{"formula": "InRhSc₂", "sg": "P4/mmm, No. 123", "xc": "r2SCAN meta-GGA", "shear modulus [GPa]": 37, "modulus of elasticity [GPa]": 99}
{"formula": "ScZrH6", "sg": "Pm-3", "xc": "r2SCAN meta-GGA", "shear modulus [GPa]": 87, "modulus of elasticity [GPa]": 213}
{"formula": "Co₂CaSrN₂", "sg": "Pmmm, No. 47", "xc": "r2SCAN meta-GGA", "shear modulus [GPa]": 56, "modulus of elasticity [GPa]": 140}
{"formula": "scheelite-type LuVO4", "sg": "I41/a", "xc": "r2SCAN meta-GGA", "shear modulus [GPa]": 67, "modulus of elasticity [GPa]": 177}
{"formula": "GaCr₂B", "sg": "P6₃/mmc, No. 194", "xc": "r2SCAN meta-GGA", "shear modulus [GPa]": 114, "modulus of elasticity [GPa]": 273}
{"formula": "ReB3", "sg": "P-6m2", "xc": "DFT (PBEsol)", "shear modulus [GPa]": 243, "modulus of elasticity [GPa]": 588}
{"formula": "Be2Si3C4", "sg": "P-4m2", "xc": "r2SCAN meta-GGA", "shear modulus [GPa]": 213, "modulus of elasticity [GPa]": 485}
{"formula": "Sn₂SbAs", "sg": "R3̄m, No. 166", "xc": "DFT (PBEsol)", "shear modulus [GPa]": 31, "modulus of elasticity [GPa]": 80}